amorphous form of InGaZnO<sub>4</sub>, O atom (neighbours Ga at 1.89 Å (which has 4 O), Zn at 1.95 Å (4 O), In at 2.30 Å (6 O), In at 2.50 Å (5 O); 3.98 Å from the defect) at an O vacancy (charge +2; the missing O was bonded to 3 In and 1 Zn; nearest metals In at 2.1 Å, Zn at 2.2 Å, In at 2.4 Å, In at 2.9 Å and Ga at 3.0 Å) | r2SCAN (remark: not checked against measurements; a learned potential made the glass; without the cell's charged background, about 0.2 eV higher per unit of positive charge; with the core hole its sign may differ) | ΔE<sub>B</sub>(O 1s, initial state) with respect to the pristine-film O average 0.31 eV | ΔE<sub>B</sub>(O 1s, initial state) with respect to the same site in the defect-free cell 0.89 eV